Calculated properties

compound  space group  case  method  polarization contrast in reflectance at 633 nm [points]  volume-normalized absorption cross-section of a small spherical particle in water, averaged over λ = 400–700 nm [μm² per μm³]  volume-normalized absorption cross-section of a small spherical particle in water, averaged over λ = 700–1350 nm [μm² per μm³]  average interband ε2 from 800 to 2500 nm
barium bismuthate (BaBiO3)  No. 221  wavelength: 633, thickness: 10  DFT (PBEsol)  0  6.1  33.96  0.0